{"formula": "La2Ni", "sg": "C2/m", "xc": "r2SCAN meta-GGA", "shear modulus [GPa]": 12.1, "Young's modulus [GPa]": 32.3, "Poisson ratio": 0.34, "density [g/cm³]": 6.60, "hydrostatic bulk modulus [GPa]": 31.7, "universal anisotropy index": 0.98}
{"formula": "Cr8 Fe1", "sg": "I4/mmm", "xc": "r2SCAN meta-GGA", "shear modulus [GPa]": 122, "Young's modulus [GPa]": 272, "Poisson ratio": 0.11, "density [g/cm³]": 6.87, "hydrostatic bulk modulus [GPa]": 117, "universal anisotropy index": 0.05}
{"formula": "Cr8 Cu3 In1 S16", "sg": "R3m", "xc": "r2SCAN meta-GGA", "shear modulus [GPa]": 39.8, "Young's modulus [GPa]": 105, "Poisson ratio": 0.32, "density [g/cm³]": 4.14, "hydrostatic bulk modulus [GPa]": 94.6, "universal anisotropy index": 0.11}
{"formula": "Bi1 Sb1 Sn2", "sg": "R-3m", "xc": "r²SCAN+rVV10", "shear modulus [GPa]": 27.6, "Young's modulus [GPa]": 71.5, "Poisson ratio": 0.29, "density [g/cm³]": 7.96, "hydrostatic bulk modulus [GPa]": 57.6, "universal anisotropy index": 2.5}
{"formula": "Hf7 O16 Zr1", "sg": "P-1", "xc": "r2SCAN meta-GGA", "shear modulus [GPa]": 102, "Young's modulus [GPa]": 262, "Poisson ratio": 0.29, "density [g/cm³]": 9.55, "hydrostatic bulk modulus [GPa]": 193, "universal anisotropy index": 0.60}
{"formula": "RbO3", "sg": "P21", "xc": "r2SCAN meta-GGA", "shear modulus [GPa]": 8.9, "Young's modulus [GPa]": 23.0, "Poisson ratio": 0.30, "density [g/cm³]": 3.15, "hydrostatic bulk modulus [GPa]": 17.5, "universal anisotropy index": 0.59}
{"formula": "Au1 Rh2 Sn1", "sg": "Fm-3m", "xc": "r2SCAN meta-GGA", "shear modulus [GPa]": 51.6, "Young's modulus [GPa]": 142, "Poisson ratio": 0.38, "density [g/cm³]": 13.5, "hydrostatic bulk modulus [GPa]": 194, "universal anisotropy index": 1.3}
{"formula": "Al3 Ca3 Ni1 Si2", "sg": "P-62m", "xc": "r2SCAN meta-GGA", "shear modulus [GPa]": 56.5, "Young's modulus [GPa]": 135, "Poisson ratio": 0.19, "density [g/cm³]": 2.99, "hydrostatic bulk modulus [GPa]": 72.9, "universal anisotropy index": 0.21}